Computed values

Si(100)-(2×1):H with one H per dimer atom versus amorphous SiO2 with 4.1 OH nm⁻², initial uptake of (cyclopentadienyl)trimethoxohafnium with no inhibitor, P_prec = 10 Pa; transition-state theory on ωB97M-V//r2SCAN+rVV10 (no better than guessing on published processes) (remark: r2SCAN+rVV10 missed its lab check on sticking probabilities; first steps on ideal surfaces, not a film's selectivity; one patch of a glass that a learned potential made; the limits are for a further step that takes 1 s or no time; the slab has a lower form; this approach missed its lab check on selectivity); log10 relative uptake rate (H-terminated Si vs. SiO2, 150 °C, lower limit) -16.4; log10 relative uptake rate (H-terminated Si vs. SiO2, 250 °C, lower limit) -14.7; log10 relative uptake rate (H-terminated Si vs. SiO2, 350 °C, lower limit) -12.7; upper limit of the log10 uptake rate ratio, H-terminated Si vs. SiO2, at 150 °C -9.7; upper limit of the log10 uptake rate ratio, H-terminated Si vs. SiO2, at 250 °C -9.3; upper limit of the log10 uptake rate ratio, H-terminated Si vs. SiO2, at 350 °C -8.1